Simulation summary

Within GGA-PBE, orthorhombic ordered Hf0.5Zr0.5O2 [#65] (remark: doubtful: it includes the strain energy of another functional's geometry) is found to have a formation energy from the elements of -3.49 eV atom⁻¹.
tetragonal ordered Sr0.5Ca0.5PbS3 [#121] was studied in PBE+D3(BJ) (remark: doubtful: it includes the strain energy of another functional's geometry), where its formation energy from the elements equals -0.95 eV atom⁻¹.
rhombohedral Pb5C4Ge [#160] was studied in MACE-MPA-0 (machine-learned potential), where its formation energy from the elements equals 1.23 eV atom⁻¹.
cubic CoCu [#221] was studied in GGA-PBE, where its formation energy from the elements equals 0.28 eV atom⁻¹.
Within revPBE, monoclinic Ir2Au2Ga3Sn3 [#6] (remark: doubtful: it includes the strain energy of another functional's geometry) is found to have a formation energy from the elements of -0.13 eV atom⁻¹.
Within GGA-PBE, rhombohedral Hf3Ti2CN4 [#160] is found to have a formation energy from the elements of -1.57 eV atom⁻¹.
monoclinic ordered ZrSi0.75Ge0.25 [#10] was studied in PET-MAD-S 1.6 (machine-learned potential), where its formation energy from the elements equals -0.58 eV atom⁻¹.
Within r²SCAN+rVV10, monoclinic Co10Pd5Ni [#6] (remark: doubtful: it includes the strain energy of another functional's geometry) is found to have a formation energy from the elements of 0.02 eV atom⁻¹.
Within GGA-PBE, tetragonal Sr2RuSnO6 [#127] (remark: doubtful: it includes the strain energy of another functional's geometry) is found to have a formation energy from the elements of -1.99 eV atom⁻¹.
hexagonal Pd3Pt3GeSi2 [#174] was studied in WC (remark: doubtful: it includes the strain energy of another functional's geometry), where its formation energy from the elements equals -0.66 eV atom⁻¹.
Within LDA, trigonal NaAgCl2 [#164] is found to have a formation energy from the elements of -1.27 eV atom⁻¹.
trigonal ordered Sn0.5Ge0.5O2 [#164] was studied in LDA (remark: doubtful: it includes the strain energy of another functional's geometry), where its formation energy from the elements equals -1.76 eV atom⁻¹.
Within SCAN, trigonal TiSi5C6 [#156] (remark: doubtful: it includes the strain energy of another functional's geometry) is found to have a formation energy from the elements of -0.28 eV atom⁻¹.
Within GGA-PBEsol, hexagonal Au2In [#194] is found to have a formation energy from the elements of -0.11 eV atom⁻¹.
Within revPBE, trigonal HfZrRuN3 [#164] (remark: doubtful: it includes the strain energy of another functional's geometry) is found to have a formation energy from the elements of -0.84 eV atom⁻¹.
CdZnSe2 [P3m1] was studied in GGA-PBEsol, where its formation energy from the elements equals -0.59 eV atom⁻¹.